compound & space group & functional & result \\
\hline
ordered In₀.₆Al₀.₄As₀.₆Sb₀.₄ & R3m, no. 160 & PET-OMat-S+D3(BJ) (machine-learned potential) & isotropic shear modulus μ (Hill approximation) 24.90 GPa; Young's modulus (Voigt–Reuss–Hill average) 64.66 GPa; stiffness matrix element C11 90.06 GPa; stiffness matrix element C12 36.23 GPa; stiffness matrix element C13 31.57 GPa; stiffness matrix element C33 102.8 GPa \\
ZnIn₃AsS₄ & P1, no. 1 & PET-OMAD-S (machine-learned potential) & isotropic shear modulus μ (Hill approximation) 18.05 GPa; Young's modulus (Voigt–Reuss–Hill average) 44.69 GPa; Poisson's ratio from the Hill-averaged bulk and shear moduli 0.238; polycrystalline longitudinal sound velocity 3.409 km/s; vt (polycrystal) 1.998 km/s; ΘD (elastic) 225.5 K \\
SrAgI₆ & P1̄, no. 2 & PET-OMAD-S (machine-learned potential) & isotropic shear modulus μ (Hill approximation) 4.15 GPa; Young's modulus (Voigt–Reuss–Hill average) 10.83 GPa; highest Γ-point phonon frequency of the simulation cell 158.0 cm⁻¹; Poisson's ratio from the Hill-averaged bulk and shear moduli 0.304; polycrystalline longitudinal sound velocity 1.760 km/s; vt (polycrystal) 0.934 km/s \\
BaMg₂Zn₂ & I4/mmm, no. 139 & PET-MAD-S 1.6 (machine-learned potential) & isotropic shear modulus μ (Hill approximation) 11.86 GPa; Young's modulus (Voigt–Reuss–Hill average) 31.62 GPa; stiffness matrix element C11 37.00 GPa; stiffness matrix element C12 29.98 GPa; stiffness matrix element C13 26.74 GPa; stiffness matrix element C33 42.13 GPa \\
RuRh₃ & Pm3̄m, no. 221 & PET-OMAD-S (machine-learned potential) & isotropic shear modulus μ (Hill approximation) 187.6 GPa; Young's modulus (Voigt–Reuss–Hill average) 462.3 GPa; highest Γ-point phonon frequency of the simulation cell 212.8 cm⁻¹; mixing enthalpy (reference states: Rh and Ru, both in space group Fm3̄m) 17.32 meV atom⁻¹; Poisson's ratio from the Hill-averaged bulk and shear moduli 0.232; polycrystalline longitudinal sound velocity 6.517 km/s \\
Cr₄In & I4/m, no. 87 & MACE-MPA-0 (machine-learned potential) & isotropic shear modulus μ (Hill approximation) 71.59 GPa; Young's modulus (Voigt–Reuss–Hill average) 181.9 GPa; stiffness matrix element C11 222.7 GPa; stiffness matrix element C12 90.69 GPa; stiffness matrix element C13 78.40 GPa; stiffness matrix element C33 247.1 GPa \\
HfV₂C₃ & P3̄m1, no. 164 & SevenNet-l3i5 (machine-learned potential) & isotropic shear modulus μ (Hill approximation) 159.6 GPa; Young's modulus (Voigt–Reuss–Hill average) 404.3 GPa; stiffness matrix element C11 508.4 GPa; stiffness matrix element C12 193.2 GPa; stiffness matrix element C13 191.5 GPa; stiffness matrix element C33 436.3 GPa \\
PtCu₃Ag₂ & P3̄m1, no. 164 & MACE-MPA-0 (machine-learned potential) & isotropic shear modulus μ (Hill approximation) 44.28 GPa; Young's modulus (Voigt–Reuss–Hill average) 119.0 GPa; stiffness matrix element C11 208.9 GPa; stiffness matrix element C12 100.1 GPa; stiffness matrix element C13 81.54 GPa; stiffness matrix element C33 200.4 GPa \\